Simulation summary

amorphous Si0.78H0.22 (2.140 g/cc) by r2SCAN+rVV10 (remark: a learned potential made the glass) => Young's modulus 89.8 GPa, mean number of nearest neighbours 4.00, avg. bond length 2.338 Å, energy of formation from the elements 0.221 eV atom⁻¹, hydrostatic pressure P 2.1 GPa
amorphous C59H41 at 1.643 g/cm³ by r2SCAN+rVV10 (remark: a learned potential made the glass) => Young's modulus 87.8 GPa, mean number of nearest neighbours 3.29, avg. bond length 1.452 Å, energy of formation from the elements 0.130 eV atom⁻¹, hydrostatic pressure P 2.8 GPa
amorphous C78H22 at 2.841 g/cm³ by r2SCAN+rVV10 (remark: a learned potential made the glass) => Young's modulus 568 GPa, mean number of nearest neighbours 3.71, avg. bond length 1.509 Å, energy of formation from the elements 0.427 eV atom⁻¹, hydrostatic pressure P 20 GPa
amorphous Si0.46C0.47H0.07 (2.418 g/cc) by r2SCAN+rVV10 (remark: a learned potential made the glass) => Young's modulus 203 GPa, avg. bond length 1.930 Å, energy of formation from the elements 0.224 eV atom⁻¹, hydrostatic pressure P -11 GPa
amorphous C57H43 at 1.679 g/cm³ by r2SCAN+rVV10 (remark: a learned potential made the glass) => Young's modulus 83.0 GPa, mean number of nearest neighbours 3.30, avg. bond length 1.444 Å, energy of formation from the elements 0.0996 eV atom⁻¹, hydrostatic pressure P 4.1 GPa
amorphous C48Si52 (2.292 g/cc) by r2SCAN+rVV10 (remark: a learned potential made the glass) => Young's modulus 175 GPa, avg. bond length 1.935 Å, energy of formation from the elements 0.334 eV atom⁻¹, hydrostatic pressure P -8.8 GPa
amorphous N14Si86 (2.564 g/cc) by r2SCAN+rVV10 (remark: a learned potential made the glass) => Young's modulus 139 GPa, mean number of nearest neighbours 3.89, avg. bond length 2.217 Å, energy of formation from the elements 0.00867 eV atom⁻¹, hydrostatic pressure P 2.8 GPa
amorphous Si65N30O5 at 2.504 g/cm³ by r2SCAN+rVV10 (remark: a learned potential made the glass) => Young's modulus 148 GPa, mean number of nearest neighbours 3.56, avg. bond length 2.019 Å, energy of formation from the elements -0.602 eV atom⁻¹, hydrostatic pressure P -2.1 GPa
amorphous C78Si22 (2.014 g/cc) by r2SCAN+rVV10 (remark: a learned potential made the glass) => Young's modulus 159 GPa, mean number of nearest neighbours 3.23, avg. bond length 1.679 Å, energy of formation from the elements 0.581 eV atom⁻¹, hydrostatic pressure P -3.5 GPa
amorphous Si0.44C0.31H0.25 (2.087 g/cc) by r2SCAN+rVV10 (remark: a learned potential made the glass) => Young's modulus 114 GPa, avg. bond length 1.974 Å, energy of formation from the elements 0.137 eV atom⁻¹, hydrostatic pressure P -2.9 GPa
amorphous Si0.6C0.4 (2.342 g/cc) by r2SCAN+rVV10 (remark: a learned potential made the glass) => Young's modulus 159 GPa, avg. bond length 2.018 Å, energy of formation from the elements 0.303 eV atom⁻¹, hydrostatic pressure P -7.4 GPa
amorphous Si0.73H0.27 (2.068 g/cc) by r2SCAN+rVV10 (remark: a learned potential made the glass) => Young's modulus 75.5 GPa, mean number of nearest neighbours 3.99, avg. bond length 2.344 Å, energy of formation from the elements 0.217 eV atom⁻¹, hydrostatic pressure P 1.6 GPa
amorphous H0.4C0.3Si0.2N0.1 (2.137 g/cc) by r2SCAN+rVV10 (remark: a learned potential made the glass) => Young's modulus 124 GPa, mean number of nearest neighbours 3.71, avg. bond length 1.782 Å, energy of formation from the elements -0.154 eV atom⁻¹, hydrostatic pressure P 2.8 GPa
amorphous Si0.35B0.49H0.16 (2.037 g/cc) by r2SCAN+rVV10 (remark: a learned potential made the glass) => Young's modulus 116 GPa, mean number of nearest neighbours 5.12, avg. bond length 1.975 Å, energy of formation from the elements 0.172 eV atom⁻¹, hydrostatic pressure P -0.56 GPa
amorphous Si94O6 (2.232 g/cc) by r2SCAN+rVV10 (remark: a learned potential made the glass) => Young's modulus 110 GPa, avg. bond length 2.329 Å, energy of formation from the elements 0.0222 eV atom⁻¹, hydrostatic pressure P -1.8 GPa
amorphous Si71C29 at 2.184 g/cm³ by r2SCAN+rVV10 (remark: a learned potential made the glass) => Young's modulus 115 GPa, avg. bond length 2.115 Å, energy of formation from the elements 0.331 eV atom⁻¹, hydrostatic pressure P -5.0 GPa
amorphous B0.41C0.25N0.25H0.09 (2.313 g/cc) by r2SCAN+rVV10 (remark: a learned potential made the glass) => Young's modulus 234 GPa, mean number of nearest neighbours 3.35, avg. bond length 1.515 Å, energy of formation from the elements -0.284 eV atom⁻¹, hydrostatic pressure P 3.6 GPa